transition-state theory on r2SCAN+rVV10 gives the reaction [C4H7O2]* + Ru(tmm)(CO)3 → [C4H7O2]Ru(tmm)(CO)2* + CO (Ru(tmm)(CO)3 = tricarbonyl(trimethylenemethane)ruthenium) at a full inhibitor layer of butanoic acid (bound by nPrCOOH + OH* → C4H7O2* + H2O; 3.4 per nm²) on a-SiO₂ with an OH site density of 4.1 sites/nm² (lateral cell area 1.45 nm², under 10 Pa of gas) (remark: not checked against measurements; an unconfirmed saddle; one patch of a glass that a learned potential made; the slab has a lower form; with estimated vibrations) a log10 of the net rate per site in s⁻¹, ignoring competing reactions (150 °C) of -18.2, a log10 of the net rate per site in s⁻¹, ignoring competing reactions (250 °C) of -15.0 and a log10 of the net rate per site in s⁻¹, ignoring competing reactions (350 °C) of -12.9.
PBE0-D3(BJ)//ωB97X-D3(BJ) predicts that the gas-phase electron–TiF₄(NH₃) collision process yielding the TiF₃(NH₃)⁺ fragment ion, a neutral F atom and 2 free electrons (remark: not checked against measurements) has a thermochemical threshold energy at 0 K of 12.48 eV.
CCSD(T)//ωB97X-D3(BJ) predicts that the gas-phase dissociation BBr → B + Br (remark: not checked against measurements) has a bond dissociation energy at 0 K of 4.32 eV.
HSE06 hybrid DFT predicts that an Al atom (bonded to 4 O at 1.71 to 1.85 Å; 2.1 Å from the defect's centre; 0.5 Å into the amorphous Al2O3 from the interface) at an O vacancy (charge +2; 0.5 Å into the amorphous SiO2 from the interface) in a stack of amorphous Al2O3 on amorphous SiO2 (remark: one small model of the interface) has an intrinsic-atomic-orbital (IAO) charge of Al (ground state) of 1.40 e.
PBEsol on rescaled r2SCAN geometries predicts that (111) cleavage through a layer of substitutional Si on Rh sites in metallic rhodium (Rh) (Fm-3m, No. 225) (4.0 Si atoms/nm² (1 per 4 primitive surface cells), charge-neutral supercell, cleaved between atomic layers 2.19 Å apart) (remark: the same calculation in r2SCAN missed its lab check) has a change in the relaxed work of separation per Si atom (its segregation energy from the crystal to the new surface, negative if it embrittles) of -0.47 eV and a relative change in the relaxed work of separation (from the pure crystal's) of -6.2 %.
rev-vdW-DF2//r2SCAN+rVV10 gives the reaction Ru(tmm)(CO)3 → Ru(tmm)(CO)2* + CO* (Ru(tmm)(CO)3 = tricarbonyl(trimethylenemethane)ruthenium) at a full inhibitor layer of ethanethiol (bound by EtSH → C2H5S* + ½ H2; 6.3 per nm²), less one molecule per cell, on pristine Ru(0001) (1.57 nm² periodic slab model) (remark: not checked against measurements; the inhibitors move aside, over an unknown barrier; the top may be a constrained point on the way into the layer) a transition-state energy (relative to the separated reactants) of 1.78 eV and a shift of the transition-state energy by the inhibitor (inhibited less uninhibited surface, each at its best site) of 5.12 eV.
rev-vdW-DF2 with HSE06 band edges predicts that Zn substituting for W in 2H-tungsten(IV) selenide (chemical potentials referenced to the elemental phases) (remark: not checked against measurements) has a formation energy with Fermi level in mid gap of 3.70 eV and a most stable charge with Fermi level in mid gap of -1 e.
r2SCAN+rVV10 predicts that polar o-ZrO₂ with 12.5% of the cations replaced by Te (fully relaxed, one Zr₂₈Te₄O₆₄ special quasirandom structure (SQS), single-domain, x_1 along the long axis and x_3 along P, with P referenced to fluorite) (remark: not checked against measurements) has an elastic constant C11 of 342 GPa, an elastic constant C22 of 333 GPa, an elastic constant C33 of 336 GPa, an elastic constant C23 of 118 GPa, an elastic constant C13 of 109 GPa and an elastic constant C12 of 147 GPa.
HSE06 hybrid DFT predicts that missing oxygen atom in amorphous In-Zn oxide with an In-to-Zn atomic ratio of 1:3 (8 sites averaged, 1 In and 3 Zn around the O site) (remark: a learned potential made the glass; not checked against measurements) has a lowest single-hop barrier (charge +2, the vacancy moves) of 0.50 eV.
r2SCAN meta-GGA gives a Zn atom (bonded to 4 O at 1.95 to 2.03 Å) in amorphous In-Ga-Zn-O (In:Ga:Zn = 2:1:1) (quenched, defect-free, sample ID 1) (remark: such values missed their lab check; a learned potential made the glass) a quadrupole coupling C_Q of ⁶⁷Zn of -20.1 MHz and a field-gradient asymmetry η of 0.38.
DD-RSH-CAM predicts that Zn substituting for Li in LiNbO3-type lithium metatantalate (remark: a further charge may be stable; this method missed its lab check) has a highest stable charge of 1 e and a lowest stable charge of 0.00 e.
DFT (PBEsol) predicts that diamond (carbon) has an on-site force constant of C (in any direction) of 45.1 eV/Å².
r2SCAN+rVV10 gives the reaction O-H* + Ru(tmm)(CO)3 → O-Ru(CO)3(tmm·H)* (Ru(tmm)(CO)3 = tricarbonyl(trimethylenemethane)ruthenium) at a full inhibitor layer of (dimethylamino)trimethylsilane (bound by SiMe3(NMe2) + H* → SiC3H9* + C2H7N; 2.5 per nm²), less one molecule per cell, on amorphous Si₂N₂O with surface coverages of 1.7 nm⁻² for NH₂, 3.4 nm⁻² for OH and 3.4 nm⁻² for NH (1.18 nm² periodic slab model) (remark: not checked against measurements; its edge-sharing tetrahedra may be unusually reactive; one patch of a glass that a learned potential made; the slab has a lower form) a transition-state energy (relative to the separated reactants) of 1.59 eV, an activation barrier (from the adsorbed state) of 2.21 eV, a shift of the transition-state energy by the inhibitor (inhibited less uninhibited surface, each at its best site) of 1.28 eV and a reaction energy (from the separated reactants to the adsorbed products) of 0.46 eV.
ωB97M-V/SMD//B3LYP-D4 gives the second transition state in the aqueous cleavage of the Si-N bond of Si(NH2)2F-NHSiH3 (a cluster model of silicon nitride) by HF with HCl (3 further explicit waters, etchant at 1 mol/L, its parts already together, associative path; at this point: H transfer) a Si-N Wiberg bond order (bond to the leaving group) of 0.62, an intrinsic atomic orbital charge on the central Si of 1.86 e and an intrinsic atomic orbital charge on the leaving N of -1.08 e.
r2SCAN ΔSCF gives a random atom in amorphous InGaZnO4 (cooled at 270 K/ps) (defect-free) (remark: not checked against measurements; a learned potential made the glass) a core-level O 1s binding-energy shift (relative to its element's mean in the defect-free film, mean over the 7 sites where it's bonded to 1 In, 1 Ga and 2 Zn) of 0.22 eV, a core-level O 1s binding-energy shift (relative to its element's mean in the defect-free film, mean over the 3 sites where it's bonded to 1 In and 2 Zn) of -0.85 eV, a core-level O 1s binding-energy shift (relative to its element's mean in the defect-free film, mean over the 5 sites where it's bonded to 1 In and 3 Zn) of -0.04 eV, a core-level Zn 2p binding-energy shift (relative to its element's mean in the defect-free film, mean over 16 sites) of -0.05 eV, a core-level Zn 2p binding-energy shift (relative to its element's mean in the defect-free film, lowest of 16 sites) of -0.53 eV and a core-level Zn 2p binding-energy shift (relative to its element's mean in the defect-free film, highest of 16 sites) of 0.55 eV.
r2SCAN+rVV10 gives the reaction GaCH3(g) + NH2* → NH(GaH(CH3))* (insertion in a surface bond) at a surface Al atom on AlN(0001) with co-adsorbed H on surrounding sites (0.75 ML H coverage, H on an adjacent Al, 1.00 nm² surface cell) (remark: not checked against measurements; a higher saddle may lie on the way; the surface rearranged as it relaxed) a transition-state energy (relative to the separated reactants) of -0.08 eV and a reverse barrier of 2.24 eV.